β-Si3N4(0001) with 6.0 NH2 and 6.0 NH per nm², reaction N-H* + AlH3(NMe3) → N-AlH2(NMe3)* + H2 (first ligand exchange), 1.50 nm² cell by r²SCAN+rVV10 (remark: charges from the smooth valence density) → transition-state Bader charge of the reacting nitrogen atom -1.88 e, transition-state Bader charge of the reacting aluminum atom 2.29 e